Computed values

DFT-r2SCAN predicts that the (100) surface of BeCdSn2P4 (beryllium cadmium tin phosphide) (space group #82) (film 8.5 angstroms in thickness) has an EA of 3.9 eV.

HSE03 gives the (11-20) surface of Tl3Br2I (space group #187) (film 6.8 angstroms in thickness) an EA of 2.9 eV.

DFT-r2SCAN gives a free-standing 2D crystal of 1T-SnSSe (thickness of 2 layers) (remark: doubtful) an EA of 5.1 eV.

DFT-PBE gives the (100) surface of perovskite LaScO3 (film 11.5 angstroms in thickness) an EA of 1.7 eV.